Within LDA, TiO2 (structure type: anatase) (epitaxial (001) film at -3% misfit strain, I41/amd symmetry, undistorted anatase axes with a ≤ b, single-domain state at 0 K, strain held fixed) (remark: the same calculation in r2SCAN+rVV10 missed its lab check; its symmetry isn't settled) is found to have a permittivity between fields of ±1 MV/cm (normal to the film) of 26.0, a polarization induced by 1 MV/cm (normal to the film) of 2.21 μC/cm² and an energy density stored at 1 MV/cm (normal to the film) of 1.10 J/cm³.